Calculated properties

We ran r2SCAN meta-GGA on N8Zr7 in Fmm2 and found that its shear modulus is 138 GPa and its Young's modulus (Y) is 344 GPa.
We ran r2SCAN meta-GGA on Au3Cu6Si in C2/m and found that its shear modulus is 34 GPa and its Young's modulus (Y) is 94 GPa.
We ran r2SCAN meta-GGA on HfGeSi in Cmcm and found that its shear modulus is 86 GPa and its Young's modulus (Y) is 210 GPa.
We ran GGA-PBEsol on AuMnO2 in C2/m and found that its bulk elastic modulus is 134 GPa.